1. methylated amorphous SiO2 (a model of SiOCH), with 2.8 Si-CH3 and 1.4 OH per nm², tricarbonyl(trimethylenemethane)ruthenium adsorbed on a full inhibitor layer of pivalic acid (bound by tBuCOOH + OH* → C5H9O2* + H2O; 0.7 per nm²), 1.45 nm² cell, gas at 10 Pa: transition-state theory on r2SCAN+rVV10 (remark: not checked against measurements; one patch of a glass that a learned potential made; the slab may have a lower form; with estimated vibrations) log10 θ_mol,eq (fractional, non-reactive) at 250 °C -9.1
2. clean Si(001)-2×1, reaction P (adatom) + Si (top layer) → P (top layer) + Si (adatom) (an adatom's exchange into the top layer), 2.36 nm² cell: r2SCAN+rVV10 (remark: a bare dimer is flat rather than buckled in some state; a structure isn't fully relaxed; its electronic state is in doubt) ΔZPE‡ -0.02 eV
3. monoclinic (P21/c) Hf0.5Zr0.5O2 with Ba on 3.12% of the cation sites and compensating vacancies on 1.56% of the O sites, clamped to the polar phase's (001) plane at +1% biaxial strain, in its own lowest orientation, one quasi-random Zr16Hf15BaO63 cell: r2SCAN+rVV10 theoretical density 7.816 g cm⁻³, effective polar optical phonon frequency 330 cm-1
4. SiHOC(CH3)(CHC(CH3)(O)) adsorbed on Si-terminated MnP-type RhSi(011) (axes b < a < c): rev-vdW-DF2 net Bader charge of the adsorbate -0.79 e, ΔΦ_ads at an area of 1.58 nm² per adsorbate -0.12 eV, highest harmonic vibrational frequency of the adsorbate 3065 cm-1
5. bare Mo(110), reaction GaMe3 → GaMe2* + Me* (GaMe3 = trimethylgallium) at a full inhibitor layer of aniline (bound by aniline → C6H6N* + ½ H2; 2.6 per nm²), 1.54 nm² cell: optB88-vdW//r2SCAN+rVV10 (remark: not checked against measurements; its electronic state is in doubt; the inhibitors move aside, over an unknown barrier) E(adsorbed products) − E(separated reactants) 0.30 eV
6. S substituting for Al at the metastable form of the coincidence interface of RuAl(110) with O-terminated α-quartz SiO2(0001), 1.26 nm² of interface per solute atom, surface cell ratio 10:6, relative rotation 0°, residual SiO2 strain 1.1% / -1%: RPBE (remark: not checked against measurements; an idealized interface, with no sites tried inside the SiO2; the partner has distorted; the clean interface may be only metastable; the host has moments that may be an artifact; the interface was relaxed in a higher electronic state; the solute relaxes over 1 Å off that site) min E_seg vs. substitutional solute in bulk RuAl (E_seg < 0: segregation favored) -1.66 eV
7. GaN(1-100)–Si3N4 interface structure, N atom (bonded to 4 Ga at 1.94 to 1.96 Å; 6.3 Å into the GaN from the interface) in a stack: PBEsol ΔSCF on HSE06 geometries (remark: atoms' shifts narrowly missed their lab check; one small model of the interface) N 1s binding energy shift relative to the average inside the GaN layer 0.00 eV, initial-state ΔBE(N 1s) vs. mean line in the GaN interior 0.00 eV, total minus initial-state N 1s core-level shift (both relative to the mean line inside the GaN) 0.00 eV
8. N on O's site in amorphous Ga-Zn oxide (Ga:Zn = 2:1), at an O site originally bonded to Ga at 1.85 Å, Ga at 1.92 Å, Zn at 2.20 Å, Zn at 2.24 Å, Fermi level at the conduction band minimum, against ½N2 and ½O2: r²SCAN (remark: a learned potential made the glass; not checked against measurements, and a related check on crystals missed; a single hole may be bound too weakly; one site in one model; may include the glass's own relaxation) defect formation energy, q = 0 4.74 eV